Computed values

compound, symmetry, case, theory, remark, result
tetragonal WFr2OCl5, "I4mm, tetragonal", -, r²SCAN+rVV10, -, mean density of states in a window of roughly ±0.2 eV centred on EF 0.481 states/eV per atom
tetragonal NiBa2O4, "I4/mmm, tetragonal", -, HISS, "doubtful: the average over energy may be far from the value at the Fermi level itself, and can even change the other way", mean density of states in a window of roughly ±0.2 eV centred on EF 0.155 states/eV per atom
trigonal InAg6Ba2, "P-3m1, trigonal", "(10-10)-oriented surface, 10.9 Å film", r²SCAN, -, mean density of states in a window of roughly ±0.2 eV centred on EF 0.390 states/eV per atom
SrHfIr2Al, I-4m2, "(100) surface, 4.2 Å film", PBEsol, -, mean density of states in a window of roughly ±0.2 eV centred on EF 0.805 states/eV per atom
hexagonal MoScC2, "P63/mmc, hexagonal", "(11-20)-oriented surface, 7.8 Å film", PBEsol, -, mean density of states in a window of roughly ±0.2 eV centred on EF 0.582 states/eV per atom
tetragonal ZnIr2Cr, "P4/mmm, tetragonal", "(1 1 0)-oriented surface, 3.8 Å film", r²SCAN, -, mean density of states in a window of roughly ±0.2 eV centred on EF 1.115 states/eV per atom
triclinic NbO2, "P-1, triclinic", "(0 1 0)-oriented surface, 8.6 Å film", r²SCAN, -, mean density of states in a window of roughly ±0.2 eV centred on EF 0.154 states/eV per atom
orthorhombic CoSeBr, "Pmmn, orthorhombic", "nanosheet, 1 layer", rVV10, -, mean density of states in a window of roughly ±0.2 eV centred on EF 0.349 states/eV per atom; largest on-site spin moment 0.127 μB
tetragonal Al2Y4O, "I4/mmm, tetragonal", "(1 0 0)-oriented surface, 6.8 Å film", LDA, -, mean density of states in a window of roughly ±0.2 eV centred on EF 1.022 states/eV per atom
CrAl, Imma, "(110) surface, 3.7 Å film", r²SCAN, -, mean density of states in a window of roughly ±0.2 eV centred on EF 0.725 states/eV per atom
tetragonal BiCa, "P4/mmm, tetragonal", "(1 1 0)-oriented surface, 7.9 Å film", r²SCAN+D3(BJ), doubtful, mean density of states in a window of roughly ±0.2 eV centred on EF 0.871 states/eV per atom
tetragonal Ni2CaSiAs, "I4mm, tetragonal", -, BLYP, -, mean density of states in a window of roughly ±0.2 eV centred on EF 0.621 states/eV per atom
tetragonal PdRhBaSb2, "P4/nmm, tetragonal", "(1 0 0)-oriented surface, 9.4 Å film", optB86b-vdW, -, mean density of states in a window of roughly ±0.2 eV centred on EF 0.711 states/eV per atom
tetragonal Ga4V2Ca, "I4/mmm, tetragonal", "(1 0 1)-oriented surface, 8.1 Å film", r²SCAN, -, mean density of states in a window of roughly ±0.2 eV centred on EF 0.579 states/eV per atom
SnSc2N, -, "slab cut parallel to the (11-20) plane, about 10 Å thick (on the ordered crystal's own axes), with Lu for the outermost Sc", HSEsol, -, mean density of states in a window of roughly ±0.2 eV centred on EF 0.363 states/eV per atom
TiCoNiCu, P4mm, -, PBEsol, -, mean density of states in a window of roughly ±0.2 eV centred on EF 0.480 states/eV per atom; average electron speed at the Fermi level 2.133 10⁵ m/s; spin polarization near EF -19.64 %; arithmetic mean of the Voigt and Reuss shear moduli 61.67 GPa; Hill Young's modulus EH 167.2 GPa; C11 225.2 GPa